First-principles data

r2SCAN+rVV10 run on tetragonal ordered Ba0.5Sr0.5Be2N2 (I4/mcm) finished: volume = 12.6 Å^3/atom
r²SCAN run on monoclinic Gd12Ga4O23 (Pm) finished: volume = 14.2 Å^3/atom
r2SCAN+rVV10 run on monoclinic NaMg2Al2SbTe4 (C2) finished: volume = 32.6 Å^3/atom
PBEsol run on monoclinic BaLaMgSbO6 (Pc) finished: volume = 13.1 Å^3/atom